[r²SCAN+rVV10] cubic Y3Al5O12(110)/tetragonal GeO2(100) interface: work of separation = 0.61 J/m2, interfacial dipole shift = -0.01 eV
[r²SCAN+rVV10] Fd-3m Si(111) on R-3m RbTmO2(10-14): work of separation = 1.19 J/m2, interfacial dipole shift = 2.86 eV
[r²SCAN+rVV10] tetragonal ZnSiAs2(110)/tetragonal BPO4(100) interface: work of separation = 0.17 J/m2, minimum interfacial distance = 3.03 Å, interfacial dipole shift = 0.09 eV
[r²SCAN+rVV10] tetragonal Sn(100)/tetragonal NbAs(001) interface (remark: the work of separation and contact potential missed their lab checks): work of separation = 1.16 J/m2, contact potential Vc = -0.38 eV
[r²SCAN+rVV10] cubic Y2C3(100)/hexagonal LiPd(10-10) interface: work of separation = 2.08 J/m2, contact potential Vc = -0.24 eV
[r²SCAN+rVV10] trigonal Sb2Te(0001)/orthorhombic BaCu2Se2(101) interface (remark: this method failed a lab check: work of separation): work of separation = 0.46 J/m2
[r²SCAN+rVV10] cubic InP(100)/tetragonal MgGeAs2(001) interface: work of separation = 1.94 J/m2, potential step due to the interface dipole = 0.17 eV
[r²SCAN+rVV10] trigonal PtTe2(0001)/tetragonal NbP(001) interface (remark: the work of separation and contact potential missed their lab checks): work of separation = 0.88 J/m2, contact potential Vc = -0.13 eV
[r²SCAN+rVV10] Ru(0001) on ZrC(110) (rock salt structure): work of separation = 4.55 J/m2, metal–substrate work of adhesion Wa (not exceeding 2σ_metal) = 4.55 J/m2, angle of contact = 66 deg
[r²SCAN+rVV10] Pn-3m SiC2N4(100) on P-31m CdAs2O6(10-12): work of separation = 0.67 J/m2
[r²SCAN+rVV10] tetragonal MoSi2(001)/cubic BAs(100) interface (remark: this method failed a lab check: work of separation): work of separation = 1.94 J/m2
[r²SCAN+rVV10] rhombohedral MgB9N(10-11)/tetragonal Bi2O2Se(112) interface: work of separation = 1.68 J/m2, minimum interfacial distance = 1.45 Å, interfacial dipole shift = 0.46 eV